Computed values

Compound & Space group & System & Theory & Remark & Result \\
\hline
amorphous Ga-Zn mixed oxide with a molar Ga-to-Zn ratio of 1:5 & - & Zn atom (bonded to 3 O; 3.52 Å from the defect) at an O vacancy holding two H (charge +2; as one H on metal and a hydroxyl; the missing O was bonded to 4 Zn; nearest metals Zn at 1.9 Å, Zn at 1.9 Å, Zn at 2.3 Å, Zn at 2.9 Å and Zn at 3.1 Å) & LAK on r2SCAN geometries & such values missed their lab check; a learned potential made the glass & QCC C_Q for Zn-67 53.1 MHz \\
Hf(CH3O)(MeCp)2 adsorbed on Hf/N-terminated HfN(100) & - & - & RPBE//rev-vdW-DF2 & the same calculation in rev-vdW-DF2 missed its lab check & formation energy relative to Hf(s), CH$_4$(g), H$_2$O(g) and H$_2$(g) 13.49 eV \\
the gas-phase dissociation S(NHMe)(NEtMe) → S(NHMe) + NEtMe & - & - & r2SCAN-D4//ωB97X-D3(BJ) & not checked against measurements & bond dissociation energy at 0 K 1.83 eV \\
reactant complex (RC) of the protolysis Zr(NH$_2$)Cl$_3$(g) + NH$_3$(g) → Zr(NH$_2$)$_2$Cl$_2$(g) + HCl(g) & - & singlet state & PBE0-D3(BJ)//ωB97X-D3(BJ) & not checked against measurements & ΔH_298 with respect to the isolated reactants -83.7 kJ/mol \\
low-density non-crystalline InGaZnO$_4$ (mass density 5.53 g/cm³) & - & O atom (bonded to 2 In and 1 Zn; 3.32 Å from the defect) at an O vacancy with one H 2.5 Å away (charge -1; as H on metal; the missing O was bonded to 4 In; the metals nearest to the vacant site are In at 1.9 Å, In at 2.0 Å, In at 2.5 Å, In at 2.7 Å and Ga at 3.6 Å) & r²SCAN & such values missed their lab check; a learned potential made the glass; metals trap two of the electrons, and in HSE06 such forms are almost never as stable as charge +1; includes a lasting rearrangement of the glass & ¹⁷O quadrupolar coupling constant C_Q 4.65 MHz; EFG asymmetry parameter η 0.07 \\
monoclinic HfO$_2$ & - & Er substituting for Hf ($\mathrm{Er_{Hf}}$), defects of charge -1, no scattering by free electrons or holes, mean over crystal directions & r2SCAN + T-matrix and Boltzmann transport & this method missed its lab check on dopants that give free carriers; the defect's scattering is probably a little low; the host's anharmonic force constants fit less well than usual & defect concentration at which κ$_{latt}$(300 K) is 10% below its defect-free value 3.7e+20 per cm³ \\
hydroxylated w-ZnO(0001) with a bridging OH coverage of 5.6 nm⁻² & - & surface Zn atom (bonded to 3 O, and to O of the adsorbate; 1.4 Å below the adsorbate-free surface's top heavy atom) beside the adsorbed product of the step OH* + MeOH → OMe* + H2O, surface coverage 0.92 nm⁻² & r2SCAN on r2SCAN+rVV10 geometries & the slab has an unscreened polarization field; the product may have lower forms & ground-state Bader charge of Zn 1.27 e; Bader charge of Zn with the core hole (hole charge included) 1.84 e \\
amorphous SiO_x network with stoichiometry x = 1.5 (represented by Si$_{44}$O$_{66}$) & - & reaction Si-O + NH3 → Si-NH2 + H-O of one molecule with one Si-O bond, one site chosen for a low TS energy: bond length 1.63 Å, Si under attack bound to 3 O and 1 Si, departing O bound to 2 Si, ∠Si–O–Si = 157° & r2SCAN+rVV10 & this method missed its lab check on reaction energies; the glass is a bond-switching model & ΔG$_r$ (T = 25 °C, p$_i$ = 1 bar for every gas) 1.10 eV; ΔG$_r$ (T = 400 °C, p$_i$ = 1 bar for every gas) 1.73 eV; ΔG$_r$ (T = 900 °C, p$_i$ = 1 bar for every gas) 2.51 eV \\
adsorbate-free Cu(111) & - & Co atom (in C5H5Co; bonded to 5 C, and to 3 Cu of the surface) of the adsorbed product of the step Co(C5H5)(CO)* → Co(C5H5)* + CO* (earlier: CoCp(CO)2 dissociates at its bond to CO), surface coverage 1.14 nm⁻² & RPBE ΔSCF on r2SCAN+rVV10 geometries & its lab check passed, but had no case like this; may be in another magnetic state; its calibration, in a metal, may not carry over; the product may have lower forms; less sure for a transition metal in a compound & E$_B$(Co 2p3/2) (E$_F$ = 0, calibrated to one experimental line) 777.73 eV \\
bare W(110) & - & Ru atom (bonded to 5 C, and to 2 W of the surface) of intact adsorbed tricarbonyl(1,3-cyclohexadiene)ruthenium, coverage 0.88 per nm² & PBEsol ΔSCF on r2SCAN+rVV10 geometries & not checked against measurements; partly dissociated, with a bond stretched by over 18%; less sure for a transition metal in a compound & core-level Ru 3d5/2 binding-energy shift (relative to Ru bonded to 7 C in gaseous Ru(chd)(CO)3, after adding the adsorbate-free surface's work function) -2.18 eV \\
MoP & P$\bar{6}$m2 & freestanding 1.11-nm-thick (0001)-oriented thin film, ordered array of 5.5 chlorine adatoms per nm² on the upper face of 7 atomic layers ending in molybdenum on both sides & r²SCAN & this method missed its lab check on elements' work functions & mean work function φ (upper and lower surfaces) 4.30 eV \\
bare β-Ga2O3(010) & - & C atom (bonded to O and 2 C) of intact adsorbed acetylacetone (enol), coverage 0.73 per nm² & PBEsol ΔSCF on r2SCAN+rVV10 geometries & not checked against measurements; the surface is metastable, as it has a lower form; at best metastable, as a reacted form is lower; a bond of the surface opens; less sure, as electrons probably drifted into a level that the hole pulls down & C 1s CLS (ref. C in gas-phase acacH, bonded to O and 2 C, heavy-neighbour distances 1.25, 1.43 and 1.50 Å) -0.13 eV \\
Cu(Me-amd) adsorbed on Al-terminated θ-CuAl2(001) precovered with 15.7 Al per nm² & - & 1.46 nm² cell, Me-amd: N,N'-dimethylacetamidinate & rev-vdW-DF2 & the surface itself rearranges; an adsorbed state may be short-lived & nearest surface Al distance from adsorbate Cu 2.46 angstrom; nearest surface Al distance from adsorbate N 1.90 angstrom; copper–nitrogen bond length in the adsorbate 2.00 angstrom; longest carbon-nitrogen bond length in the adsorbate 1.46 angstrom; d(C–C) in the adsorbate 1.51 angstrom \\
AlN & - & Cr substituting for Al ($\mathrm{Cr_{Al}}$), charge state -1, 4 unpaired electrons, free-carrier scattering neglected, defect concentration 1 × 10²⁰ cm⁻³ & r2SCAN + T-matrix and Boltzmann transport & this method missed its lab check on dopants that give free carriers; the defect's scattering is probably a little low; leaves out scattering by the defect's spin or reorientation & phonon thermal conductivity normal to the c-axis at 300 K 134 W/(m·K); κ$_{ph}$(300 K) along c 139 W/(m·K) \\
the aqueous cleavage of the Sn-O bond of SnF3-OSn(OH)3 (a cluster model of SnO2) by HF with H3O⁺ & - & 3 further explicit waters, etchant at 1 mol/L, its parts already together, a path on which the metal first binds the new group & PBE0-D3(BJ)/SMD//B3LYP-D4 & this method missed its lab check; includes the metal's uptake of water; the metal may hold too few waters; forms with a further bridge, which can be much lower, were left out & Gibbs free energy of the reactant complex relative to the separated reactants at 25 °C -146.2 kJ/mol; activation free energy ΔG‡ from the isolated reactants to TS1 at 25 °C (H transfer with formation of the Sn-F bond) -83.1 kJ/mol; ΔG(INT) relative to isolated reactants (bond unbroken, new metal-bound group other than H₂O, T = 25 °C) -169.4 kJ/mol; ΔG(isolated reactants → transition state 2) for cleavage of the Sn–O bond at 25 °C -100.7 kJ/mol \\
rutile GeO$_2$ & - & Zn substituting for Ge ($\mathrm{Zn_{Ge}}$), charge 0, spin 1, about Cs symmetry, nucleus: Ge with 6 O at 1.82 to 1.95 Å, 1.95 Å from the atom with the most spin & DD-PBE0 on HSE06 geometries & - & nuclear quadrupole coupling constant C$_Q$ of ⁷³Ge 22.0 MHz; N↑ − N↓ in the atom's Voronoi cell -0.009 electrons \\